Relaxed structures from a DFT study of the gas-phase ligand exchange TaH3Br2 + SiH4 → TaH4Br + SiH3Br

They can include metastable forms and fragments. Learned potentials proposed many of the starting structures.

The reactants' complex (2 Br, 7 H, 1 Si and 1 Ta atoms, singlet), relaxed in ωB97X-D3(BJ):
11
pbc="F F F"
Ta -0.363 0.524 0.863
Br -0.94 1.455 3.026
Br -1.714 1.912 -0.695
H 1.288 0.956 1.223
H -0.984 -0.994 1.455
H 0.781 -0.824 0.728
Si 0.458 -0.686 -1.299
H 0.057 -0.382 -2.695
H 0.893 0.687 -0.748
H 1.416 -1.805 -1.289
H -0.892 -0.843 -0.568
